Computed values

Calculations on potassium palladium nickel hydride (K$_{2}$PdNiH$_{6}$) (P$\bar{3}$m1) with PBEsol yield a density of states within about 0.2 eV of the Fermi level of 0.124 states/eV per atom, a shear modulus (Hill average) of 15.15 GPa, a Young's modulus (Hill average) of 38.90 GPa, an elastic constant C11 of 39.00 GPa, an elastic constant C12 of 15.85 GPa and an elastic constant C13 of 5.30 GPa.